Computed values

| Crystal | Space group | System | Method | Remark | γ_surf [J m⁻²] |
|---|---|---|---|---|---|
| IrNi2Sb6 (11-20) surface | P-31m, #162 | slab thickness = 13.3 Å | HSE06 | doubtful: it includes the strain energy of another functional's geometry | 1.13 |
| LaGa2Si2 (10-11) surface | P-3m1, #164 | slab thickness = 13.0 Å | GGA-PBEsol | - | 0.85 |
| La2NiS (001) surface | Cmcm, #63 | slab thickness = 6.2 Å | GGA-PBEsol | - | 1.10 |
| SrScCuTe3 | P21/m | (010) surface, 4.2 Å film | r2SCAN+rVV10 | - | 0.51 |
| cubic Rb3Bi | Fm-3m | (110) surface, 12.6 Å film | MS-PBEl | doubtful: it includes the strain energy of another functional's geometry | 0.15 |
| RhNi2Te6 (11-20) surface | P-31m, #162 | slab thickness = 10.1 Å | SevenNet-0 (machine-learned potential) | - | 0.28 |
| full-Heusler Rh2NiSn (110) surface | - | slab thickness = 8.6 Å | r²SCAN | doubtful: it includes the strain energy of another functional's geometry | 1.50 |
| W2Al5 (100) surface | P4/mbm, #127 | slab thickness = 13.7 Å | r²SCAN | - | 2.22 |
| La4YAu5 | P4/mmm | (110) surface, 5.2 Å film | HSE06 | doubtful: it includes the strain energy of another functional's geometry | 0.81 |
| YSc3Ni4 (10-10) surface | R-3m, #166 | slab thickness = 5.1 Å | GAM | doubtful: it includes the strain energy of another functional's geometry | 1.68 |
| SnHgS2 (11-20) surface | R-3m, #166 | slab thickness = 7.3 Å | PET-OMAD-S (machine-learned potential) | - | 0.40 |
| W5Ag2 | C2/m | (110) surface, 13.1 Å film | r2SCAN+SOC | doubtful: it includes the strain energy of another functional's geometry | 2.84 |